According to ωB97X-D3(BJ), gaseous [ZnF2]2 (name: zinc difluoride dimer) has a zinc–zinc distance of 2.934 angstrom and a shortest Zn–F distance of 1.759 angstrom.